Computed values

| Compound | Symmetry | Method | Result |
|---|---|---|---|
| C15H14N4O | P-1 | HSE06 | calculated minimum direct band gap 4.46 eV; calculated E_g (with SOC) 4.44 eV |
| LaBiOSe2 | P4/nmm | HSE06 | calculated minimum direct band gap 1.02 eV; calculated E_g (with SOC) 0.44 eV; calculated minimum vertical band gap in the presence of SOC 0.44 eV |
| Lu5Y11O24 | #1 | HSE06 | calculated minimum direct band gap 5.59 eV; calculated E_g (with SOC) 5.56 eV; calculated minimum vertical band gap in the presence of SOC 5.57 eV |
| HfRuZn4 | #216 | HSE06 | calculated minimum direct band gap 0.63 eV; calculated E_g (with SOC) 0.55 eV; calculated minimum vertical band gap in the presence of SOC 0.55 eV |
| KAu2F7 | C2/c | HSE06 | calculated minimum direct band gap 4.11 eV; calculated E_g (with SOC) 3.99 eV; calculated minimum vertical band gap in the presence of SOC 4.00 eV |
| C26H28CoF2N4O10 | #2 | HSE06 | calculated minimum direct band gap 4.30 eV |
| Ce2Ta2O7Cl2 | #12 | HSE06 | calculated minimum direct band gap 2.56 eV |
| Sr2HgO2Br2 | #12 | HSE06 | calculated minimum direct band gap 4.92 eV; calculated E_g (with SOC) 4.52 eV; calculated minimum vertical band gap in the presence of SOC 4.85 eV |
| Ba2RuN2 | #139 | HSE06 | calculated minimum direct band gap 0.28 eV; calculated E_g (with SOC) 0.27 eV; calculated minimum vertical band gap in the presence of SOC 0.29 eV |
| Ca2ZnZrS5 | #36 | HSE06 | calculated minimum direct band gap 1.80 eV; calculated E_g (with SOC) 1.74 eV |
| AgMg2GaSe4 | I-42m | HSE06 | calculated minimum direct band gap 2.53 eV; calculated E_g (with SOC) 2.47 eV |
| NiGa2MoO6 | #15 | HSE06 | calculated minimum direct band gap 2.09 eV |
| BaNi2F8 | #5 | HSE06 | calculated minimum direct band gap 2.99 eV |
| Tl3USn2S6 | C2/m | r2SCAN+rVV10 | calculated minimum direct band gap 1.14 eV; calculated E_g (with SOC) 1.00 eV |
| C8H9BCuF6N4 | #125 | HSE06 | calculated minimum direct band gap 3.97 eV |
| Na2GaAlTe4 | I-4 | HSE06 | calculated minimum direct band gap 2.66 eV; calculated E_g (with SOC) 2.39 eV; calculated minimum vertical band gap in the presence of SOC 2.49 eV |